DFT results

compound & symmetry & system & method & remark & result \\
\hline
SrGa2O4 & P21/c & Si on Ga's site, site 4e at 0.22 0.56 0.37 & HSE06 hybrid DFT & further charges may be stable & (+/0) thermodynamic transition level above the valence band edge 4.88 eV; (+/0) thermodynamic transition level below the conduction band edge 0.05 eV \\
TaTeS & P21/m & - & r2SCAN+rVV10 & - & monolayer thickness between outermost atomic centers 3.66 angstrom; d$_{interlayer}$ (bulk) 6.76 angstrom; minimum interlayer atom–atom distance 3.77 angstrom \\
magnesia & Fm$\bar{3}$m & Ag$_{\mathrm{i}}$ defect & r2SCAN with HSE06 band edges & - & zero-phonon line for electron capture in charge state +2 5.39 eV; reorganization energy for electron capture by the q = +2 defect 1.13 eV; average phonon energy for electron capture in charge state +2 69 meV; classical barrier for electron capture by multiphonon emission at a center of charge +2 4.00 eV; emission maximum assuming radiative electron capture by a center of charge +2 4.26 eV; emission FWHM at 300 K for electron capture in charge state +2 0.71 eV \\
NiMn$_{2}$O$_{6}$ & P$\bar{3}$1m & (10$\bar{1}$1)-oriented surface, top layer O, then O and Mn & r2SCAN meta-GGA & - & WF 6.97 eV \\